DFT results

compound	space group	case	functional	result
Sr2Cd4AlInSi2	C2	-	GGA-PBEsol	density of states within about 0.2 eV of the Fermi level 0.229 states/eV per atom; shear modulus (Hill average) 34.00 GPa; Young's modulus (Hill average) 84.64 GPa; Poisson's ratio (Hill average) 0.245; longitudinal speed of sound in a polycrystal 4.125 km/s; transverse speed of sound in a polycrystal 2.399 km/s
orthorhombic TaSi	Cmcm	-	GGA-PBEsol	density of states within about 0.2 eV of the Fermi level 0.524 states/eV per atom; mean Fermi velocity 5.426 10⁵ m/s
tetragonal TiWRu4Al2	P4/mmm	-	WC	density of states within about 0.2 eV of the Fermi level 0.096 states/eV per atom
cubic ZrCu2Ga	Fm-3m	uniaxial strain ε = -0.75% along [111]	r2SCAN+rVV10+SOC	density of states within about 0.2 eV of the Fermi level 0.276 states/eV per atom; mean Fermi velocity 7.980 10⁵ m/s; energy relative to the unstrained cell 0.433 meV/atom; uniaxial stress, positive in tension -1.330 GPa